DFT results

crystal  space group  system  theory  result
fluorite-type CoSi2  Fm-3m  -3% strain applied along the [111] axis  WC  density of states within about 0.2 eV of the Fermi level 0.341 states/eV per atom; mean Fermi velocity 7.395 10⁵ m/s
AgAl7La2  P-4m2  -  r2SCAN+SOC  density of states within about 0.2 eV of the Fermi level 0.279 states/eV per atom
B2 PdCu  Pm-3m  at 8 GPa  MS-B86bl  density of states within about 0.2 eV of the Fermi level 0.984 states/eV per atom; mean Fermi velocity 3.210 10⁵ m/s
P2ScV2Zr  I4mm  -  r2SCAN+SOC  density of states within about 0.2 eV of the Fermi level 0.387 states/eV per atom